DFT results

According to HISS, a Si dangling bond (backed by two C and one O) with added H near the interface of SiO2 on 3C-SiC(001) (0.7 Å into the 3C-SiC from interface 1) (remark: one site in one model; a lower structure may be missing; the same calculation in HSE06 missed its lab check) has a passivation reaction energy (negative if exothermic) exchanging atoms with H2 molecules (Fermi level at mid-gap of 3C-SiC) of -1.28 eV.

According to harmonic transition-state theory on optB88-vdW//rev-vdW-DF2, the surface reaction SiH4(a) → SiH3(a) + H(a) on the Si termination of NiSi2(111) in the presence of 15.6 preadsorbed Si atoms per nm² (lateral cell area: 1.15 nm²) (remark: the same calculation in rev-vdW-DF2 missed its lab check on clean surfaces' barriers) has a log10 of the forward rate constant in s⁻¹ (200 °C) of 2.8, a log10 of the forward rate constant in s⁻¹ (300 °C) of 4.3, a log10 of the forward rate constant in s⁻¹ (400 °C) of 5.3 and a log10 of the reaction probability per collision from the gas (300 °C) of -7.5.